Calculated properties

formula & case & theory & remark & E$_{vac}$ − E$_{VBM}$ [eV] \\
\hline
MgI$_{2}$ (magnesium iodide) & atomically thin sheet & PBE+D2 & - & 6.35 \\
SnGeO4 & sheet & DFT (PBE) & - & 8.42 \\
In1 Sb1 Se3 & atomically thin sheet & HSE06@PBE & doubtful & 5.48 \\
Nb1 Re1 S6 W1 & atomically thin sheet & DFT (PBE) & - & 5.74 \\
CaBr2 & sheet, on the lattice of PbBr2 & PBE0@PBE & - & 8.70 \\
Sb$_{2}$OS$_{2}$ (antimony oxysulfide) & atomically thin sheet, +4.8% in-plane uniaxial strain perpendicular to the shortest lattice vector & hybrid DFT (HSE06) & - & 5.93 \\
Y$_{2}$Se$_{3}$ (yttrium(III) selenide) & atomically thin sheet, lattice parameters set to Bi$_{2}$Se$_{3}$ values & DFT (PBE) & - & 6.62 \\
In1 Sb1 Te3 & atomically thin sheet, under an in-plane biaxial strain of -2% & DFT (PBE) & doubtful & 4.60 \\
GeBiInTe4 & sheet & MS2 & doubtful & 5.17 \\
MoSe$_{2}$ (molybdenum diselenide) & atomically thin sheet & DFT (PBE) & - & 5.29 \\
LiBiCl4 & sheet, -1.5% biaxial strain in its plane & DFT (PBE) & - & 7.53 \\
GaSe & sheet & DFT (PBE) & - & 5.81 \\
Cl6 Lu1 Y1 & atomically thin sheet, under an in-plane biaxial strain of +3% & HSE06@PBE & - & 9.37 \\
Ga1 In1 S1 Se1 & atomically thin sheet, under an in-plane biaxial strain of +0.5% & PBE0@PBE & doubtful & 6.80 \\
ordered WS$_{1.5}$Se$_{0.5}$ & atomically thin sheet, +0.5% in-plane uniaxial strain perpendicular to the shortest lattice vector & optB88-vdW & doubtful & 5.55 \\
Bi1 Mn1 Sb1 Te4 & atomically thin sheet & PBE+U & - & 4.73 \\